DFT results

Pt2SeS2Te [No. 1]; BEEF-vdW (remark: doubtful: it includes the strain energy of another functional's geometry); mixing enthalpy with respect to Cm Pt2Se3Te and Cm Pt2S3Te 12.00 meV atom⁻¹